| Compound | Space group | Functional | Density [g/cm³] | Energy above competing phases [meV/atom] |
|---|---|---|---|---|
| molybdenum sulfoselenide | P-3m1 | optB86b-vdW | 5.90 | 15 |